DFT results

When AlF₃ (10-11) [R-3c] grown on CaPdF₆ (01-12) [R-3] is calculated with r2SCAN+rVV10, the work of separation is 0.821 J/m², the shortest distance across is 1.82 Å and the interface dipole is 1.93 eV. When V₂C (010) [Pbcn] grown on CaCd₂As₂ (0001) [P-3m1] is calculated with r2SCAN+rVV10 (remark: this method failed a lab check: work of separation), the work of separation is 2.05 J/m².